Task: estimate the DD-RSH-CAM result for Re on Ga's site in Ga7AlAs8 (F-43m) (an ordered alloy, on the 4a site with 4 As neighbours at a mean 2.46 Å) (remark: a charge may not be stable).
Answer: lowest stable charge state -1 e